DFT results

demicheleite-(I) (BiSI) [Pnma], (010) surface, 6.2 Å film by LAK -> ionization potential 5.8 eV [experiment: BiSI (Pnma): ionisation energy 6.1 eV (approximate, BiOI contamination on sample surface)]
CuInPI [R3m], (11-20) surface, 14.5 Å film by HSE06+D4 -> ionization potential 5.5 eV
GaAlAs2, (11-20) surface slab, slab thickness ca. 8 Å, Miller indices {110} in the underlying cubic lattice, Sb substitution at the outermost As positions by DFT-PBE -> ionization potential 4.4 eV
(0 1 0)-oriented Sb2SSeTe surface [P2_1/m, no. 11], 4.1 Å thick by rVV10 -> ionization potential 5.3 eV
Sn2SeS3 [P-3m1], sheet, 3 layers by RPBE+D3 -> ionization potential 6.3 eV
(0 1 0)-oriented Pb2SnSe2Te surface [Imm2, no. 44], 9.3 Å thick by DFT-PBEsol -> ionization potential 4.3 eV
Hg3AsSe3SI [P6_3mc, no. 186], 2D sheet, 2-layer stack by PBE+D3(BJ) (remark: doubtful) -> ionization potential 5.3 eV
wurtzite AlN [P63mc], (10-10) surface, 8.1 Å film by HSE06@PBE -> ionization potential 6.6 eV [experiment: AlN (P63mc): ionisation energy 9.5 eV (air-exposed epitaxial film, unchanged after sputter and anneal, synchrotron ARUPS)]